trigonal HfZrS3Te (P-3m1), neutral vacancy on the S sublattice (V_S) (site 2 of 3), 36-atom cell | rev-vdW-DF2 | density of states within about 0.4 eV of the Fermi level 0.383 states/eV per atom
monoclinic TaSi7C8 (Cm), neutral vacancy on the Si sublattice (V_Si) (site 6 of 7), 32-atom cell | HSE06 | density of states within about 0.4 eV of the Fermi level 0.128 states/eV per atom
V2W6CN7 (P3m1), P substituting for N (site 7 of 7), 14.3% P | r2SCAN+SOC | density of states within about 0.4 eV of the Fermi level 0.433 states/eV per atom
monoclinic IrPtCo6Si4 (Pm) | HSE06 | density of states within about 0.4 eV of the Fermi level 0.199 states/eV per atom | spin polarisation near the Fermi level -0.26 % | largest spin moment on one atom 1.770 μB
Y2Cu7Al (P-4m2) | SOGGA11 | density of states within about 0.4 eV of the Fermi level 0.527 states/eV per atom
cubic Ta4AlS8 (F-43m), Br-on-S substitution (Br_S) (3-fold site), 3.12% Br | HSE12s (remark: doubtful: the cells may differ in a second way, such as a distortion that only some of them made, so their differences needn't come from the stated change) | density of states within about 0.4 eV of the Fermi level 0.176 states/eV per atom
Hf4Pd4Te15Cl (P3m1) | HSE06 | density of states within about 0.4 eV of the Fermi level 0.256 states/eV per atom
Nb2AlC MAX phase, Hg-on-Al substitution (Hg_Al), 1 in 8 | optB88-vdW | density of states within about 0.4 eV of the Fermi level 0.401 states/eV per atom
tetragonal YPdAl5 (P4/mmm), neutral vacancy on the Al sublattice (V_Al) (12-fold site), 28-atom cell | mBEEF | density of states within about 0.4 eV of the Fermi level 0.273 states/eV per atom
tetragonal Y2AuZn7 (P-4m2) | r2SCAN | density of states within about 0.4 eV of the Fermi level 0.496 states/eV per atom
orthorhombic TaW3N4 (Pmm2), neutral H interstitial (H_i), 32-atom cell | PBEsol | density of states within about 0.4 eV of the Fermi level 0.413 states/eV per atom
monoclinic Ti2BiSb (P2_1) | MS2 | density of states within about 0.4 eV of the Fermi level 0.628 states/eV per atom
Ir2CuZn (P4mm) | PBEsol | density of states within about 0.4 eV of the Fermi level 0.713 states/eV per atom
cubic Pt3Pb7 (Im-3m) | r2SCAN | density of states within about 0.4 eV of the Fermi level 0.475 states/eV per atom
monoclinic TaZn2Al5 (C2/m), Ni-on-Zn substitution (Ni_Zn), 12.5% Ni | HSE12+SOC | density of states within about 0.4 eV of the Fermi level 0.285 states/eV per atom
NiAl12 (Im-3) | LDA | density of states within about 0.4 eV of the Fermi level 0.410 states/eV per atom
tetragonal La2Ir4InAs3 (P-4m2) | r2SCAN | density of states within about 0.4 eV of the Fermi level 0.473 states/eV per atom
Pt6Zn8Al (R-3), neutral C interstitial, 30-atom cell | r2SCAN | density of states within about 0.4 eV of the Fermi level 0.343 states/eV per atom
Nb4AlB (P4/mcc) | OFR2 | density of states within about 0.4 eV of the Fermi level 0.572 states/eV per atom
hexagonal Zr3Ti3GaSb2 (P-62m) | PBEsol | density of states within about 0.4 eV of the Fermi level 0.599 states/eV per atom
SrPdP (P-6m2), neutral H interstitial, 24-atom cell | SCAN+rVV10 (remark: doubtful) | density of states within about 0.4 eV of the Fermi level 0.354 states/eV per atom
rhombohedral Rh3Te8 (R-3), Br-on-Te substitution (Br_Te) (4-fold site), 1 in 24 | r2SCAN+rVV10 | density of states within about 0.4 eV of the Fermi level 0.300 states/eV per atom
rhombohedral Sc4Ag2ZnGa (R-3m), Hf-on-Sc substitution (Hf_Sc) (next to 4 Ag, 3 Ga and 1 Zn), 1 in 16 | HSE06 | density of states within about 0.4 eV of the Fermi level 0.537 states/eV per atom
tetragonal RhNiCu6 (P4/mmm), Li-on-Cu substitution (Li_Cu) (next to 8 Cu and 4 Rh), 1 in 24 | r2SCAN | density of states within about 0.4 eV of the Fermi level 0.730 states/eV per atom